Simulation summary

- HfVZn (P4/nmm): r2SCAN heat of formation -0.04 eV/atom
- VRh (Cmmm), under biaxial strain of +4.5% in the (100) plane, other dimensions fixed: PBEsol (remark: without LO-TO splitting) highest optical phonon frequency at Γ 279 cm⁻¹
- InSbS4 (P2/m), -1.5% strain along the [010] axis, no transverse cell relaxation: HSE06+D3 theoretical band-gap energy 1.14 eV
- InGa3Te2Se2 (R3m): LDA (remark: without LO-TO splitting) highest optical phonon frequency at Γ 291 cm⁻¹
- B33 NiTi (Cmcm), -1% (001) biaxial strain: r2SCAN lowest q = 0 optical phonon frequency ν_opt (minus sign if imaginary) 157.9 cm⁻¹
- Ni2AgCuIn2 (P3m1), -3% (11-20) biaxial strain: r2SCAN out-of-plane strain ε_⊥ for the (11-20) orientation 3.006 %
- CoAl4 (R-3m): PET-OMat-S (machine-learned potential) second-order elastic constant C44 34.01 GPa, ν_VRH 0.335, longitudinal wave velocity of the polycrystalline aggregate 6.295 km s⁻¹, transverse elastic wave velocity in the polycrystal 3.133 km s⁻¹, Debye characteristic temperature from elastic data 426.8 K
- ordered In0.2Ga0.8Bi (I-4m2): r2SCAN density ρ 7.168 g cm⁻³, mean distance to the closest neighbouring atom 2.774 Å, unit-cell edge length a 4.552 Å, unit-cell parameter c 32.17 Å, avg. NN distance at the Bi site (4 neighbors) 2.788 Å